First-principles data

Q: What does DFT-PBEsol give for tetragonal RuIr (P4/nmm, no. 129) (with the lattice vectors of RuNi)?
A: The density of states within about 0.2 eV of the Fermi energy is 0.732 states/eV per atom, the average Fermi velocity is 7.466 10⁵ m/s, the isotropically averaged Drude plasma energy is 10.90 eV, the free-carrier plasma energy in the ab plane is 11.32 eV, the c-axis Drude plasma frequency is 10.01 eV and the ⟨ρλ⟩ (orientational average) is 3.765 10⁻¹⁶ Ω m².

Q: What does M11-L give for tetragonal Zr₂Al (I4/mcm, no. 140)?
A: The density of states within about 0.2 eV of the Fermi energy is 1.060 states/eV per atom.